Calculated properties

- GdCo3Ni2 (P6/mmm): r2SCAN mass density 9.08 g/cc, energy above the convex hull of competing phases 44 meV per atom, cohesion energy 4.72 eV atom⁻¹, DOS at the Fermi level 0.96 per eV per atom
- Ni4Nb2O9 (P3c1, #158): r²SCAN+U mass density 5.91 g/cc, energy above the convex hull of competing phases 45 meV per atom
- zinc-blende beryllium oxide: r²SCAN+rVV10 mass density 3.05 g/cc, energy above the convex hull of competing phases 7 meV per atom, cohesion energy 6.38 eV atom⁻¹; vs measured: BeO (P63mc): density 3000 kg/m³ (300 K), cohesive energy 6.09 eV per atom
- CsAgCuVTe4 (Pna21, #33): r²SCAN+rVV10 mass density 5.59 g/cc, energy above the convex hull of competing phases 32 meV per atom, cohesion energy 3.39 eV atom⁻¹
- Pt2Al (I4/mmm, #139): r2SCAN mass density 15.85 g/cc, cohesion energy 5.84 eV atom⁻¹, DOS at the Fermi level 0.327 per eV per atom
- BiMn2O5 (Pbam, #55): r²SCAN+U mass density 7.08 g/cc, energy above the convex hull of competing phases -49 meV per atom; vs measured: density 7.121 g/cm³ (X-ray density)
- LiLaPt2O6 (Pmn21, #31): r2SCAN mass density 9.00 g/cc, energy above the convex hull of competing phases 123 meV per atom
- VF4 (Pmna): r²SCAN+U+rVV10 mass density 3.48 g/cc, energy above the convex hull of competing phases 11 meV per atom; vs measured: VF4 (hexagonal): density 3150 kg/m³